Simulation summary

[GGA-PBE] InBAs2 (P-4m2), +3% biaxial strain in the (001) plane: lowest ω_opt(Γ) (< 0 if imaginary) = 79.25 cm^-1